DFT results

orthorhombic NbZn4 (Imma) / DFT-r2SCAN / L* value 75 / a* value 0.00 / colour coordinate b* 5 / CIELAB chroma C* 5
Ti6FeRu (I4/mmm) / DFT-r2SCAN / ΔE_f -0.2 eV/atom
monoclinic Pd3Cu4Au2 (C2/m) / DFT-r2SCAN / elastic stiffness constant C46 -7.3 GPa
trigonal MgRh2ZnGa2 (P-3m1) / DFT-r2SCAN / calculated E_gap 0.0 eV
K3Ac2NpSe6 (C2/m) / r2SCAN+rVV10 / occupation n_5f per Np atom 4.2 / VBM-referenced center of mass of the occupied Np 5f partial DOS -0.28 eV / occupation n_4p per Se atom 4.8 / VBM-referenced center of mass of the occupied Se 4p partial DOS -2.27 eV
A-site-ordered perovskite Cu3Mn4ThO12 / r2SCAN+U / optical reflectivity R at 450 nm 21 % / optical reflectivity R at 550 nm 16 % / optical reflectivity R at 633 nm 17 % / optical reflectivity R at 650 nm 17 %
orthorhombic HPOF2 (Pbca) / r2SCAN+rVV10 shifted to the HSE06 gap / long-wavelength index of refraction 1.45 / ε_∞ 2.11 / 589 nm refractive index 1.46 / birefringence Δn at long wavelengths 0.013 / birefringence at a wavelength of 589 nm 0.014 / ν_d 80
hexagonal HfPtZn (P-62m) / DFT-r2SCAN / ⟨ε_2^inter⟩ (800–2500 nm) 35
trigonal Sr9H14O2 (P-3) / DFT-HSE06 / calculated E_gap 3.8 eV
cubic Ba2ScPuO6 (Fm-3m) / r2SCAN+U / hull distance 0.0 meV/atom / crystal density 7.20 g/cm3
MnSnO3 (C2/c) / r2SCAN+U / hole effective mass at 2° from the a axis 2.4 m₀ / hole effective mass along [010] 3.8 m₀ / effective mass of holes at 2° to the ab-plane normal 22 m₀
tetragonal GdNiSb2 (P4/nmm) / DFT-r2SCAN / largest spin magnetic moment in an atom-centered sphere 7.10 μ_B